First-principles data

Formula & Symmetry & System & Functional & Remark & Result \\
\hline
Heusler GaCu2Sc & No. 225 & - & PBEsol + Boltzmann transport with electron-phonon scattering & the same calculation in r2SCAN missed its lab check on Hall coefficients for a constant mean free path & weak-field ordinary Hall coefficient at 295 K 0.421 ×10⁻¹⁰ m³/C; μ_Hall (T = 295 K, e-ph scattering only) 2.4 cm2/V·s \\
Sn2Hf & No. 180 & r2SCAN lattice parameters and atomic positions & r2SCAN + spin-orbit coupling + Boltzmann transport with a constant mean free path & the same calculation in r2SCAN missed its lab check; the mean Hall coefficient's sign depends on the scattering that is assumed & weak-field ordinary Hall coefficient at 295 K with the magnetic field along the a axis 1.00 ×10⁻¹⁰ m³/C; R_H (ordinary, B → 0, B ∥ c, T = 295 K, negative if electron-like) 0.967 ×10⁻¹⁰ m³/C; ordinary R_H at 295 K (low-field limit, directional average, negative if electron-like) 0.991 ×10⁻¹⁰ m³/C \\
Ti2PbC & P63/mmc & r2SCAN structure & PBEsol + Boltzmann transport with a constant mean free path & the same calculation in r2SCAN missed its lab check; so anisotropic that a polycrystal's value can lie far from the mean & weak-field ordinary Hall coefficient at 295 K with the magnetic field along the a axis -2.86 ×10⁻¹⁰ m³/C; R_H (ordinary, B → 0, B ∥ c, T = 295 K, negative if electron-like) -2.22 ×10⁻¹⁰ m³/C; ordinary R_H at 295 K (low-field limit, directional average, negative if electron-like) -2.64 ×10⁻¹⁰ m³/C \\
LaNi2Sn2 & I4/mmm & r2SCAN structure & LAK + Boltzmann transport with a constant relaxation time & the same calculation in r2SCAN missed its lab check on Hall coefficients for a constant mean free path & weak-field ordinary Hall coefficient at 295 K with the magnetic field along the a axis 2.69 ×10⁻¹⁰ m³/C; R_H (ordinary, B → 0, B ∥ c, T = 295 K, negative if electron-like) -0.707 ×10⁻¹⁰ m³/C; ordinary R_H at 295 K (low-field limit, directional average, negative if electron-like) 1.56 ×10⁻¹⁰ m³/C \\